First-principles data

beryllium cadmium sulfide (BeCd5S6) (P3m1, no. 156) | r2SCAN meta-GGA | directional harmonic mean hole mass ⟨1/mh*⟩⁻¹: 0.494 mₑ
MgAg2GeS4 (I-42m, no. 121) | TASK | electron effective mass: 0.34 mₑ
Sr-Ca-Mg-Al compound SrCaMgAl7 (P-4m2, no. 115), pressurized to 2 GPa | PET-OMat-S (machine-learned potential) | V/N: 21.6 Å³/atom
Ru3Ag2Cu2 (I4mm) | TPSS (remark: doubtful: it includes the strain energy of another functional's geometry) | formation energy: 0.31 eV atom⁻¹
Au-Cu-In compound AuCuIn2 (P-6m2, no. 187) | BEEF-vdW (remark: doubtful) | average vF: 9.509 10⁵ m/s
tin telluride (SnTe3) (Pmmn, no. 59) | rev-vdW-DF2 | volumetric mass density: 6.529 g/cm^3 | mean nearest-neighbour (NN) spacing: 3.110 angstrom | a: 4.538 angstrom | b: 6.240 angstrom | c lattice constant: 9.009 angstrom | mean bond length between the Sn site and its 7 nearest neighbours: 3.308 angstrom
C2H4N2NiSe4 (P21/c, no. 14), in the C2H4N2NiS4 lattice | HISS | electron effective mass: 1.19 mₑ
Ir2NbGe2 (I4/mmm) | r2SCAN meta-GGA | volumetric mass density: 12.82 g/cm^3 | mean nearest-neighbour (NN) spacing: 2.514 angstrom | a: 3.975 angstrom | c lattice constant: 10.21 angstrom | mean bond length between the Ir site and its 4 nearest neighbours: 2.420 angstrom
C2HCl5 (Pnma, no. 62), pressurized to 1.5 GPa | HSE06+D3(BJ) | electron effective mass: 2.21 mₑ
Sr-Li-Mg-In compound Sr6LiMgIn4 (C2/m, no. 12), uniaxial strain ε = -1% along [100] | PET-OMAD-S (machine-learned potential) | V/N: 32.7 Å³/atom
Y-Zn-Ga compound Y4Zn3Ga (R-3m, no. 166), pressurized to 1 GPa | DFT (PBEsol) | mean density of states in a window of roughly ±0.2 eV centred on EF: 0.952 states/eV per atom
barium cerium cobalt oxide (BaCeCo2O6) (P4/mmm, no. 123), pressurized to 2 GPa | HSE06 hybrid DFT (remark: doubtful) | highest spin magnetic moment among all atomic sites: 0.007 μB